DFT results

MnCo3B2 (Fmm2) was studied in DFT (PBEsol), where its energy of formation equals -0.34 eV per atom.
Within DFT (PBEsol), NaSnIrH6 (P3m1) is found to have an energy of formation of -0.14 eV per atom.
Within RPA@r²SCAN, ZnTiF6 (zinc fluorotitanate) (R-3) is found to have an energy of formation of -3.12 eV per atom.
Within PET-OMat-S (machine-learned potential), ordered CdSe0.25S0.5Te0.25 (Cm) is found to have an energy of formation of -0.57 eV per atom.
Within hybrid DFT (HSE06), Ca2CdIn (P4/mmm) (remark: doubtful: it includes the strain energy of another functional's geometry) is found to have an energy of formation of -0.42 eV per atom.
KCuH2 (I-42d) was studied in DFT (PBEsol), where its energy of formation equals -0.13 eV per atom.
A15 Nb3Pt (Pm-3n) was studied in PET-OMAD-S (machine-learned potential), where its energy of formation equals -0.43 eV per atom.
Within r²SCAN-L, NiPt2Pd (P4/mmm) is found to have an energy of formation of -0.10 eV per atom.